First-principles data

When a neutral O vacancy in Ba4Bi2O in P21/m (28-atom cell, from the pure elements) is calculated with MACE-MPA-0 (machine-learned potential), the ΔEf is 5.42 eV.

When a neutral copper interstitial defect in Pb7Bi4Se13 in No. 2 (48-atom cell, from the pure elements) is calculated with MACE-MPA-0 (machine-learned potential), the ΔEf is 0.41 eV.

We ran r²SCAN+rVV10 on a neutral sulfur-on-molybdenum antisite (next to 1 S, 1 Se and 4 Te) in Mo2SSeTe2 in No. 6 (36-atom cell, from the pure elements) and found that its ΔEf is 4.43 eV.

We ran r2SCAN on the neutral platinum vacancy in MoCo4Pt in No. 216 (24-atom cell, from the pure elements) (remark: doubtful) and found that its ΔEf is 3.14 eV.

We ran HSE06 on a neutral P-on-Cr antisite in CrPO5 in Cc (28-atom cell, from the pure elements) and found that its ΔEf is 0.60 eV.

When the neutral fluorine self-interstitial in Na2MoF6 in No. 162 (27-atom cell, from the pure elements) is calculated with PBEsol, the ΔEf is -2.54 eV.

We ran PET-OMat-S (machine-learned potential) on a neutral Pt vacancy (4-fold site) in RbPt2Se3 in R-3m (24-atom cell, from the pure elements) and found that its ΔEf is 1.71 eV.

When the neutral fluorine self-interstitial in K2IrF6 in No. 164 (27-atom cell, from the pure elements) is calculated with SevenNet-0 (machine-learned potential), the ΔEf is -0.97 eV.

We ran PBEsol on a neutral strontium-on-magnesium antisite (next to 8 Mg and 2 Pt) in SrMg11Pt in No. 2 (26-atom cell, from the pure elements) and found that its ΔEf is 1.24 eV.

When the neutral molybdenum vacancy in WTiMo2Se8 in No. 44 (24-atom cell, from the pure elements) is calculated with SG4 (remark: doubtful: it includes the strain energy of another functional's geometry), the ΔEf is 5.07 eV.

We ran HSE06 on the neutral selenium vacancy (site 2 of 3) in wurtz-stannite AgCd2GaSe4 in No. 31 (32-atom cell, from the pure elements) (remark: doubtful: it includes the strain energy of another functional's geometry) and found that its ΔEf is 2.87 eV.

When the neutral oxygen vacancy (site 1 of 3) in LaInO3 in No. 11 (30-atom cell, from the pure elements) is calculated with HSE06, the ΔEf is 3.73 eV.